We ran r2SCAN-D4//ωB97X-D3(BJ) on the gas-phase dissociative ionization e⁻ + SnF4(py) → SnF4 + pyridine⁺ + 2 e⁻ (py: pyridine) (remark: not checked against measurements) and found that its thermochemical threshold energy at 0 K is 10.17 eV.
We ran PBE0-D3(BJ) on the gas-phase reaction Si3H8 → SiH(SiH3) + SiH4 and found that its reaction enthalpy at 298 K is 247.0 kJ/mol and its reaction entropy at 298 K and 1 bar is 147 J/(mol K).
When a Ga atom (bonded to 4 O; 3.28 Å from the defect) at an O vacancy holding one H (charge +1; as H on metal; the missing O was bonded to 4 In; nearest metals In at 2.1 Å, In at 2.2 Å, In at 2.3 Å, Ga at 3.3 Å and In at 3.6 Å) in In-Ga-O in the amorphous phase (In:Ga at. ratio 1:2) is calculated with r2SCAN (remark: not checked against measurements; a learned potential made the glass; without the cell's charged background, about 0.2 eV higher per unit of positive charge; with the core hole its sign may differ), the initial-state Ga 1s binding-energy shift (relative to its element's mean in the defect-free film) is 0.24 eV and the initial-state Ga 1s binding-energy shift (relative to the same atom without the defect) is 0.08 eV.
When N(CH3)3 loss from AlH(N(CH3)3)* to give AlH* + N(CH3)3* on molybdenum (110) is calculated with RPBE//rev-vdW-DF2, the activation barrier from the adsorbed reactant is 1.25 eV.
We ran r2SCAN+rVV10 on the reaction HexSH → C6H13S* + H* (by S-H scission; HexSH = hexanethiol) on clean Ru(0001) surface (1.01 nm² cell) and found that its Bader charge of the reacting S atom at the transition state is -0.15 e and its Bader charge of the reacting H atom at the transition state is -0.03 e.
When a surface Ir atom (bonded to 9 Ir, and to N of the adsorbate; 1.0 Å below the adsorbate-free surface's top heavy atom; one of 2 alike) beside intact adsorbed Zr(NMe2)4 on Ir(111) with a quarter monolayer of O adsorbed at fcc hollows in a (2×2) pattern (coverage 0.98 per nm²) is calculated with r2SCAN ΔSCF on r2SCAN+rVV10 geometries (remark: its lab check passed, but had no case like this), the core-level Ir 4f7/2 binding energy (from the Fermi level, calibrated to one measured line) is 60.46 eV, the core-level Ir 4f7/2 binding-energy shift (relative to the substrate's own line) is -0.35 eV, the initial-state part of the Ir 4f7/2 shift (relative to the substrate's own line) is -0.46 eV and the final-state (screening) part of the Ir 4f7/2 shift (relative to the substrate's own line) is 0.11 eV.
When an H atom (neighbours In at 1.74 Å (which has 4 O); nearest O at 2.67 and 2.82 Å) at an O vacancy holding one H (charge -1; as H on metal; the missing O was bonded to 3 In; nearest metals In at 2.1 Å, In at 2.1 Å, In at 2.2 Å, Ga at 3.3 Å and In at 3.3 Å) in amorphous mixed oxide of indium, gallium and zinc in the atomic proportions 2:1:2 is calculated with HSE06 on r2SCAN geometries (remark: such values missed their lab check, which had only other elements; a learned potential made the glass; metals trap two of the electrons, and in HSE06 such forms are almost never as stable as charge +1), the quadrupole coupling C_Q of ²H is 0.061 MHz and the field-gradient asymmetry η is 0.06.
When a Mo atom occupying a Hf lattice site in m-hafnium oxide (charge -3, spin 1/2, about C1 symmetry, nucleus: Hf with 7 O at 2.04 to 2.26 Å, 3.82 Å from the atom with the most spin) is calculated with DD-PBE0 on HSE06 geometries (remark: this charge is never the stable one), the net spin on the atom (in its Voronoi cell) is 0.003 electrons.
We ran r2SCAN on SnO2 (P42/mnm) doped on the Sn site at an atomic ratio Si/(Si+Sn) of 6.25% (1.7×10²¹ cm⁻³) (periodic array of neutral dopants, at the undoped r2SCAN lattice, no spin-orbit coupling) (remark: not checked against measurements) and found that its number of free carriers per dopant in the host's bands is 0.00.
When substitutional Pt neighboring interstitial F in diamond cubic silicon (#227) (charge 0, spin 1/2, about Cs symmetry, nucleus: Si with 1 F at 1.85 Å, 1 Pt at 2.25 Å and 2 Si at 2.34 Å, 2.25 Å from the atom with the most spin) is calculated with r2SCAN on HSE06 geometries (remark: sensitive to the k-mesh; the isotropic part lacks core polarization), the isotropic ²⁹Si hyperfine coupling a is 22.0 MHz and the axial ²⁹Si hyperfine coupling b (A∥ = a + 2b) is -1.40 MHz.
When the elementary step SiH3I* → SiH3* + I* on the Si-terminated (011) surface of IrSi (axes b < a < c) is calculated with rev-vdW-DF2 (remark: not checked against measurements), the reaction energy (each species adsorbed separately) is -1.62 eV.
We ran PBEsol on rescaled r2SCAN geometries on Cu on one Al site paired with F displaced from the center of a second, vacant Al site in cubic aluminum (#225) (108-site supercell) (remark: the same calculation in r2SCAN missed its lab check on indium's pairs in Cu and Ag; takes r2SCAN's k-mesh correction, which is too large for this functional; may include binding to the vacancy beside F; may not be converged with the k-mesh) and found that its binding energy (of the most stable configuration found, positive if they attract) is 0.094 eV.
We ran r2SCAN + Boltzmann transport with a constant mean free path on orthorhombic TaNiP (#62) (r2SCAN structure, axes b < a < c) (remark: this method missed its lab check; the bands' parts of the mean Hall coefficient nearly cancel, so unequal scattering could change even its sign) and found that its ordinary weak-field Hall coefficient at 295 K (negative if electron-like) (field along a) is 19.6 ×10⁻¹⁰ m³/C, its ordinary weak-field Hall coefficient at 295 K (negative if electron-like) (field along b) is 33.3 ×10⁻¹⁰ m³/C, its ordinary weak-field Hall coefficient at 295 K (negative if electron-like) (field along c) is -14.8 ×10⁻¹⁰ m³/C and its ordinary weak-field Hall coefficient at 295 K (negative if electron-like) (averaged over directions) is 12.7 ×10⁻¹⁰ m³/C.
We ran DD-PBE0 on HSE06 geometries on a Cr atom occupying a Ga lattice site in wurtzite gallium nitride (#186) (charge 0, spin 3/2, about C1 symmetry, nucleus: Cr with 4 N at 1.95 to 1.99 Å, part of the defect and with the most spin) (remark: not checked against measurements) and found that its quadrupole coupling eQVzz/h of ⁵³Cr is -28.3 MHz.
When a Ga atom (bonded to 4 O; 3.89 Å from the defect) at an O vacancy (charge 0; the missing O was bonded to 3 In; nearest metals In at 1.9 Å, In at 2.0 Å, In at 2.1 Å, Zn at 2.9 Å and Ga at 3.4 Å) in amorphous InGaZnO4 generated with a cooling rate of 3 K/ps is calculated with LAK on r2SCAN geometries (remark: such values missed their lab check; a learned potential made the glass), the quadrupole coupling C_Q of ⁷¹Ga is 22.2 MHz.
When the gas-phase reaction Co(MeCp)(C2H4)2 + H2 → CoH(C2H4)2 + MeCpH is calculated with ωB97M(2)//PBE0-D3(BJ) (remark: not checked against measurements; the saddle lies below the separated products; far from the other functionals; the products need a change of spin; a lower saddle may have been missed; oxidative addition wasn't searched), the activation enthalpy at 298 K (one step, from separated reactants) is 297.2 kJ/mol.